First-principles data

With r2SCAN+rVV10, we obtain for the band of the antisymmetric deformation of CH3 bonded to Si (6 modes per cell) at the reacting site after the step N-H* + SiMe3(NMe2) → N-SiMe3* + HNMe2 on Si(100)-2×1 saturated with one NH2 and one H per dimer (NH2 groups aligned on one side of the row) (1.2 nm² cell) (remark: not checked against measurements; this method's intensities are noisy on Si and Ge, and weak ones by twofold or more; the product may have lower forms) a surface-normal component of the infrared intensity per cell of 11 km/mol.